Computed values

crystal, symmetry, theory, average volume per atom [Å^3/atom]
PtPd2Fe, Fmmm, EAM (force field), 13.8